Computed values

Compound & Symmetry & System & Functional & Remark & Result \\
\hline
La$_2$LiNbO$_6$ & P2$_1$/c & +1% biaxial strain in (001), no Poisson relaxation & r2SCAN & - & calculated minimum direct energy gap 4.018 eV \\
PbS$_4$Zn$_3$ & P$\bar{4}$3m & - & evGW0@PBEsol & - & calculated bandgap energy 1.8 eV \\
BaMgSr$_2$ & P4/mmm & - & LDA & doubtful: it includes the strain energy of another functional's geometry & heat of formation 0.0 eV/atom \\
Al$_5$InP$_4$Sb$_2$ & P3m1 & - & LDA & - & heat of formation -0.4 eV/atom \\
In3AlAs3Sb & Pmm2 & - & r2SCAN & - & harmonic mean of the directional hole effective masses 0.087 m_e \\
As$_{12}$Mg$_4$P$_6$S & I$\bar{4}$3m & - & MS1 & - & calculated bandgap energy 0.7 eV \\
GaIn$_5$P$_4$Sb$_2$ & P3m1 & - & CAM-B3LYP & doubtful & calculated minimum direct energy gap 1.661 eV \\
Cd$_3$Hg$_2$Te$_5$ & R3m & - & HSE06 & - & calculated minimum direct energy gap 0.634 eV \\
Al$_3$GaZr$_2$ & R$\bar{3}$m & - & HSE06 & - & heat of formation -0.6 eV/atom \\
CHf$_4$O$_3$ & P4/mmm & - & MACE-MPA-0 (machine-learned potential) & - & average volume per atom 12 A^3/atom \\
Sc2CuAgSe4 & Cm & - & PBEsol & without LO-TO splitting & maximum zone-center phonon frequency (no LO-TO splitting) 269 1/cm \\
Ge$_3$Y & Pm$\bar{3}$m & - & TM & - & DOS near E$_F$ (about ±0.2 eV) 0.503 states/eV per atom \\
In$_2$LiNaTe$_4$ & I$\bar{4}$ & [001], [100] shear strain component = +3% & HISS & - & calculated minimum direct energy gap 2.421 eV \\
Ga$_4$P$_3$Sb & P$\bar{4}$3m & - & GW (G₀W₀@r²SCAN) & - & calculated bandgap energy 1.2 eV \\
W3MoS3Se5 & P3m1 & - & r²SCAN+D3(BJ) & - & lowest zone-centre optic mode frequency (negative when imaginary) 16.65 1/cm \\
Sc3InO6 & P-3m1 & - & SevenNet-l3i5 (machine-learned potential) & - & average volume per atom 13 A^3/atom \\